Computed values

The reaction Si-O + HCl → Si-Cl + H-O of one molecule with one Si-O bond in porous OSG low-k dielectric (SiCOH) with Si:CH3 = 3:2 (represented by Si27C18O45H54) (3 typical bonds, averaged) was studied in rev-vdW-DF2 on r2SCAN+rVV10 geometries (remark: barely checked against measurements; the glass is a bond-switching model; probably about 0.2 eV too low, to judge by coupled cluster on molecules), where its TS energy (relative to the isolated molecule and bare glass) equals 1.16 eV and its barrier height from the molecule's lowest-energy configuration adjacent to the bond equals 1.54 eV. Within optB88-vdW//r2SCAN+rVV10, the reaction Ti(NMe2)4 → C8H23N4Ti* + H* (by C-H scission; Ti(NMe2)4 = tetrakis(dimethylamido)titanium) at a full inhibitor layer of acetylacetone (enol) (bound by Hacac → C5H7O2* + ½ H2; 2.5 per nm²), less one molecule per cell, on clean Ru(0001) surface (A = 1.57 nm² per cell) (remark: not checked against measurements) is found to have a transition-state energy relative to the separated reactants of -0.50 eV, an E_a from the adsorbed state of 0.57 eV, a change in transition-state energy on inhibition, inhibited minus uninhibited, most favourable site on each surface of 2.03 eV and a final-state energy with products adsorbed, relative to reactants at infinite separation of -0.92 eV. The reaction N-H* + Hf(MeCp)2Me2 → N-Hf(MeCp)2Me* + CH4 (Hf(MeCp)2Me2 = dimethylbis(methylcyclopentadienyl)hafnium) at a full inhibitor layer of acetylacetone (enol) (bound by Hacac + NH2* → C5H7O2* + NH3; 3.4 per nm²) on amorphous Si3N4, surface groups: 4.3 NH2/nm² + 4.3 NH/nm² (A = 1.16 nm² per cell) was studied in optB88-vdW//r2SCAN+rVV10 (remark: not checked against measurements; from a constrained structure, not a true saddle; its edge-sharing tetrahedra may be unusually reactive; one patch of a glass that a learned potential made; the slab has a lower form), where its transition-state energy relative to the separated reactants equals 7.56 eV, its E_a from the adsorbed state equals 8.54 eV and its change in transition-state energy on inhibition, inhibited minus uninhibited, most favourable site on each surface equals 7.55 eV. The reaction Ru(tmm)(CO)3 → Ru(tmm)(CO)2* + CO* (Ru(tmm)(CO)3 = tricarbonyl(trimethylenemethane)ruthenium) at a full inhibitor layer of hexafluoroacetylacetone (enol) (bound by Hhfac → C5HO2F6* + ½ H2; 2.7 per nm²) on clean Cu(111) surface (A = 1.48 nm² per cell) was studied in optB88-vdW//r2SCAN+rVV10 (remark: not checked against measurements; a higher saddle may lie on the way; from a constrained structure, not a true saddle; the inhibitors move aside, over an unknown barrier), where its transition-state energy relative to the separated reactants equals 1.72 eV, its E_a from the adsorbed state equals 2.24 eV and its change in transition-state energy on inhibition, inhibited minus uninhibited, most favourable site on each surface equals 1.76 eV.